[r2SCAN+rVV10] Sn2SiS4 [P2_1/m, no. 11]: distance to the next valence band = 0.32 eV
[r2SCAN+rVV10] C5H7CdCl2NO2 [P2_12_12_1, no. 19]: field gradient Vzz (N) = 5.07 ×10²¹ V/m², field gradient's asymmetry (N) = 0.35, quadrupole coupling size (N) = 2.51 MHz, highest NQR line (N) = 2.10 MHz, field gradient Vzz (Cd) = 1.74 ×10²¹ V/m², field gradient's asymmetry (Cd) = 0.39
[r2SCAN+rVV10 shifted to the HSE06 gap] Cs2MgCrS4 (cesium magnesium chromium sulfide) [Fddd, no. 70]: refractive index at long wavelengths = 2.03, electronic permittivity = 4.14, refractive index at 589 nm = 2.19, birefringence at long wavelengths = 0.089, birefringence at 589 nm = 0.096, onset of direct absorption at 1 per μm = 2.44 eV
[r²SCAN] Na3Li2ReO6 (sodium lithium rhenium oxide) [C2/m, no. 12]: field gradient Vzz (Li) = 0.042 ×10²¹ V/m², field gradient's asymmetry (Li) = 0.33, quadrupole coupling size (Li) = 0.041 MHz, highest NQR line (Li) = 0.021 MHz, field gradient Vzz (Re) = -4.64 ×10²¹ V/m², field gradient's asymmetry (Re) = 0.70
[r2SCAN+rVV10] Ag3TcCl7 (silver technetium chloride) [Cm, no. 8]: Neel temperature = 37 K, mean field temperature = 51 K, Curie Weiss temperature = -52 K, magnon bandwidth = 9.2 meV, fastest magnon speed = 5.5 km/s
[r2SCAN+U+rVV10] RbBiCo2Cl8 (rubidium bismuth cobalt chloride) [R-3, no. 148]: hole mass (in the ab plane) = 7.8 m_e, hole mass (along c) = 39 m_e
[r²SCAN] Cu2FeGa [P4/mmm]: nearest neighbours (Cu–Cu) = 2.57 Å, nearest neighbours (Fe–Ga) = 2.57 Å
[r²SCAN] half-Heusler LuNiSb: electron effective mass = 0.62 electron masses
[r2SCAN+rVV10 shifted to the HSE06 gap] CsPbAsCl6 [P312, no. 149]: onset of direct absorption at 1 per μm = 4.13 eV, calculated onset above band gap = 0.07 eV, onset of direct absorption at 10 per μm = 4.33 eV, direct absorption at 589 nm = 0.00 per μm, efficiency of an ideal solar cell 0.5 μm thick by direct absorption = 0.0 %
[r2SCAN+rVV10] phosphorus [C2/m, no. 12]: hole mass (at 14° from the normal to the bc plane) = 1.0 m_e, hole mass (along b) = 2.1 m_e, hole mass (at 14° from c) = 3.2 m_e; vs expt.: P (black phosphorus, Cmce): hole mass = 0.238 m_e (single crystal, cyclotron mass, field perpendicular to ac plane, 10.4 meV, cyclotron resonance)
[r²SCAN] La3HfP5 (lanthanum hafnium phosphide) [P6_3/mcm, no. 193]: interband ε2 (0.5 eV) = 24, interband ε2 (0.75 eV) = 11, interband ε2 (1 eV) = 3.8, interband ε2 (1.25 eV) = 4.2, interband ε2 (1.5 eV) = 7.1, interband ε2 (2 eV) = 13
[r²SCAN] PuCuSbH [P3m1]: calculated least direct gap = 0.16 eV, calculated band gap with spin-orbit coupling = 0.00 eV